First-principles data

[r²SCAN+rVV10 shifted to the HSE06 gap] Rb2PoBr2Cl4 in I4/m: refractive index at 589 nm (across c) = 2.01, refractive index at 589 nm (along c) = 2.18